Calculations on [Hf(C2H4NO2)(OH)5]²⁻ in aqueous solution (pentagonal bipyramidal, singlet, ligand bound by 1 amine N and 1 carboxyl O; ligand, in any protonation state: glycinate) with B3LYP-D4/C-PCM with no outer waters yield a hafnium–carboxyl oxygen bond length of 2.342 angstrom, a Hf–N(amine) distance of 2.458 angstrom, a shortest distance from Hf to a coordinated hydroxide oxygen of 2.105 angstrom and a longest Hf–O(hydroxide) bond length of 2.139 angstrom.